Calculated properties

At the DFT (PBEsol) level, Bi1 K6 Na6 Sb3 [Cm] shows an average distance d_avg from Bi to the 11 nearest atoms of 3.526 Å and an average distance d_avg from Sb to the 11 nearest atoms of 3.506 Å.